Calculated properties

Formula & System & Functional & Remark & Result \\
\hline
first transition state in the aqueous cleavage of the B-O bond of [B(OH)3-OSiH3]⁻ (a cluster model of borosilicate glass) by water & 3 further explicit waters, in pure water, dissociative path; at this point: B-O breaks & ωB97M-V/SMD//B3LYP-D4 & - & Wiberg bond index (WBI) for the B-O bond to the departing group 0.27; IAO charge on the central B atom 0.89 e; IAO charge q(O) of the leaving atom -0.98 e \\
pair of neutral Mg and Mn atoms in vacuum & lowest state found, referenced to the free atoms & scalar-relativistic r2SCAN & not checked against measurements & two-body interaction energy at 1 Å separation 61.42 eV; two-body interaction energy at 1.1 Å separation 39.62 eV; two-body interaction energy at 1.2 Å separation 26.06 eV; two-body interaction energy at 1.3 Å separation 17.56 eV; two-body interaction energy at 1.4 Å separation 12.13 eV; two-body interaction energy at 1.5 Å separation 8.630 eV \\
amorphous SiO2 on amorphous InGaZnO4 (model 2) & added F atom (bonded to 1 Zn at 2.05 Å and 1 In at 2.19 Å with an angle of 107°; 1.1 Å into the amorphous InGaZnO4 from the interface) at an O vacancy with added 2 F (charge 0; 2.0 Å into the amorphous InGaZnO4 from the interface) in a stack & r2SCAN ΔSCF on HSE06 geometries & atoms' shifts narrowly missed their lab check; one small model of the interface & ECL(F 1s) − E_VBM(a-InGaZnO4) on a binding-energy scale calibrated to one measured line 683.07 eV \\
a-SiO2 (4.1 OH/nm²) & C atom (in a molecule with no bond to the surface; bonded to 3 H and C; C-C 1.52 Å) of intact adsorbed (2,4-dimethylpentadienyl)(ethylcyclopentadienyl)ruthenium, surface concentration Γ = 0.69 nm⁻² & r2SCAN ΔSCF on r2SCAN+rVV10 geometries & not checked against measurements; one small patch, and a learned potential made the glass; the surface is metastable, as it has a lower form & core-level C 1s binding-energy shift (relative to C bonded to 3 H and C in gaseous Ru(EtCp)(dmpd), 1.52 Å from its heavy neighbour) -0.40 eV; initial-state part of the C 1s shift (relative to C bonded to 3 H and C in gaseous Ru(EtCp)(dmpd), 1.52 Å from its heavy neighbour) 0.29 eV; final-state (screening) part of the C 1s shift (relative to C bonded to 3 H and C in gaseous Ru(EtCp)(dmpd), 1.52 Å from its heavy neighbour) -0.69 eV \\
single layer of SnS-type SnTe & relaxed from a polar start & r2SCAN+rVV10 & not checked against measurements & valence band maximum relative to the vacuum above (at 0.80 of the way from Γ to X) -4.209 eV; energy of the conduction band bottom at 0.83 of the Γ-to-Y line with the top-side vacuum level set to zero -3.290 eV \\
zincblende ZnTe & P at an interstitial site, growth conditions chosen to minimise the dopant's formation energy, P chemical potential 0 eV referenced to the element & r2SCAN+rVV10 with HSE06 band edges + a polaron self-interaction correction & a lower state may be missing; not checked against measurements & E_f(q = 0, EF = E_VBM) 2.98 eV \\
monoclinic P21/c HfO2 with uncompensated V_O on 3.12% of the O sites & clamping: polar-phase (111) plane at -2% biaxial strain, orientation: lowest in energy for this phase, cell: Hf32O62 & HSE06 on r2SCAN+rVV10 geometries & not checked against measurements; the monoclinic phase is strongly distorted & highest occupied level relative to that of the polar Pca2_1 film, aligned at the anions 0.43 eV; ΔE_CBM vs polar Pca21 film (anion alignment) 0.28 eV \\
gaseous HfCp2Me⁻ & singlet, anion of: bis(cyclopentadienyl)(methyl)hafnium & ωB97X-D3(BJ) & more diffuse functions might bind the anion more & min. Hf-C distance (centre to ligand) 2.328 angstrom; longest Hf–C distance from the central atom to a ligand 2.550 angstrom; angle at Hf between C and the center of the Cp ring 110 °; cyclopentadienyl–hafnium–cyclopentadienyl angle 140 ° \\